Calculated properties

DFT-r2SCAN predicts that PbCuZn₇Co₁₅S₃₂ (R3m) has a V/N of 16.0 Å^3/atom.